Computed values

Compound  Symmetry  Case  Theory  Remark  Result
cubic CaF2  -  nearest-neighbor Sn_Ca–v_Ca pair, lowest-energy state along the hop path  GGA-PBEsol  a rival form or path lies close; not checked against measurements  V_rel (q = 0) 3.0 Å³
alpha-Al2O3  R-3c  nearest-neighbor Zn_Al–Zr_Al pair, lowest-energy configuration for each charge state  HSEsol  not checked against measurements  V_rel (q = 0) 15.3 Å³; slope of the defect formation energy versus biaxial strain in the (001) plane (tensile positive) for charge state 0 -451 meV/%; strain coefficient of the formation energy for uniaxial stress along [100], tension positive, charge state q = 0 -159 meV/%
Ti5Si3  P63/mcm  nearest-neighbor N_i–v_Ti pair, V_Ti at Wyckoff 4d  r²SCAN  only metastable, as the same atoms are lower as a pair  point-defect relaxation volume from a 192-site supercell calculation -1.3 Å³; shortest defect–Si distance 1.77 angstrom; distance from the N defect atom to the center of the vacant site 1.38 angstrom
α-GaN  -  nearest-neighbor F_N–v_Ga pair, lowest-energy configuration for each charge state  DD-r2SCAN  the spin is unsure; not checked against measurements  relaxation volume in charge state +1 with the Fermi level at the valence band maximum 5.4 Å³; relaxation volume in charge state +1 with the Fermi level at the conduction band minimum 11.4 Å³; strain derivative of the defect formation energy, dE_f/dε, for biaxial tension in the (001) plane, q = +1, EF at the VBM -147 meV/%; strain sensitivity of the defect formation energy under [100] uniaxial tensile stress, signed minimum over orientations (q = +1, Fermi level at VBM) -58 meV/%; strain coefficient of the formation energy (tension positive) for uniaxial loading along [100] with free lateral relaxation, most positive over orientations, charge +1, Fermi level at EV -32 meV/%